[r2SCAN+rVV10] otherwise clean GaP(001)-(2×4) with mixed dimers, reaction AsH2C(CH3)3(g) + Cl* → AsHC(CH3)3* + HCl(g) (exchange with a surface group; the molecule's H atom bonds to the surface group's Cl atom, and the rest of the molecule stays on the surface) at a surface Ga atom, a neighbouring P bears H, 2.36 nm² cell (remark: charges from the smooth valence density): Bader charge of the reacting Ga atom at the transition state = 0.47 e, Bader charge of the reacting Cl atom at the transition state = -0.53 e, Bader charge of the reacting As atom at the transition state = 0.24 e, Bader charge of the reacting H atom at the transition state = 0.28 e